amorphous SiO₂ surface at a coverage of 4.1 OH per nm², C atom (in a molecule with no bond to the surface; bonded to 2 H, N and C; one of 2 alike) of intact adsorbed SiMe3(NEt2), surface coverage 0.69 nm⁻² | HSE06 ΔSCF on r2SCAN+rVV10 geometries (remark: its lab check passed, but had no case like this; one small patch, and a learned potential made the glass; the surface is metastable, as it has a lower form; at best metastable, as a reacted form is lower) | C 1s core ionization energy (relative to the vacuum level of the surface with no adsorbate, calibrated using one experimental peak) 291.53 eV